DFT results

Compound & Case & Theory & Remark & Result \\
\hline
CH3O* dissociation to CH3* + O* at the (110) surface of molybdenum & - & r2SCAN+rVV10//rev-vdW-DF2 & not checked against measurements & reaction energy (each species adsorbed separately) -1.65 eV \\
F-covered Ru(0001) (1.0 F atoms per nm² on the terrace) & etch step *RuF3 + *F → RuF4(g) (the Ru is an adatom, and takes F from the terrace), 1.01 nm² surface cell & rev-vdW-DF2//r2SCAN+rVV10 & not checked against measurements; a structure isn't fully relaxed & reaction energy (to the adsorbed products, before desorption) 0.56 eV; reaction energy (to the adsorbed product in its lowest form found) 0.54 eV \\
a-SiO2 with a surface OH coverage of 4.1 per nm² & reaction Ru(tmm)(CO)3 → Ru(tmm)(CO)2* + CO (Ru(tmm)(CO)3 = tricarbonyl(trimethylenemethane)ruthenium) at a full inhibitor layer of butanoic acid (bound by nPrCOOH + OH* → C4H7O2* + H2O; 3.4 per nm²), 1.45 nm² supercell & ωB97M-V//r2SCAN+rVV10 & not checked against measurements; one patch of a glass that a learned potential made; the separated products may be too high; the slab has a lower form & reaction energy (from the separated reactants to the separated products) 1.04 eV \\